{"compound": "Al₃IrCa₃Si₂", "space_group": "P-62m, #189", "method": "MACE-MPA-0 (machine-learned potential)", "remark": "without LO-TO splitting", "highest Γ-point phonon frequency [cm-1]": 319}
{"compound": "C54 titanium disilicide", "space_group": "Fddd, #70", "system": "biaxially strained by -3.6% in the (001) plane, cell otherwise fixed", "method": "GGA-PBEsol", "remark": "without LO-TO splitting", "highest Γ-point phonon frequency [cm-1]": 467}
{"compound": "AlZr₃", "space_group": "P6₃/mmc, #194", "method": "PET-OMAD-S (machine-learned potential)", "remark": "without LO-TO splitting", "highest Γ-point phonon frequency [cm-1]": 269}
{"compound": "Au₂MgCa", "space_group": "P4/mmm, #123", "system": "under +2.4% shear between [100] and [001]", "method": "vdW-DF", "remark": "without LO-TO splitting", "highest Γ-point phonon frequency [cm-1]": 228}
{"compound": "CuPt₂Nb", "space_group": "Pmmm, #47", "system": "using the WPt₂Cu cell parameters", "method": "PET-OMat-S (machine-learned potential)", "remark": "without LO-TO splitting", "highest Γ-point phonon frequency [cm-1]": 230}
{"compound": "AlIn₂PAs₂", "space_group": "P3m1, #156", "method": "r²SCAN", "remark": "without LO-TO splitting", "highest Γ-point phonon frequency [cm-1]": 364}
{"compound": "In3AlAs4", "space_group": "Pm", "method": "PET-MAD-S 1.6 (machine-learned potential)", "remark": "without LO-TO splitting", "highest Γ-point phonon frequency [cm-1]": 337}
{"compound": "RuRh2Zn", "space_group": "Cmmm", "method": "MACE-MPA-0 (machine-learned potential)", "remark": "without LO-TO splitting", "highest Γ-point phonon frequency [cm-1]": 204}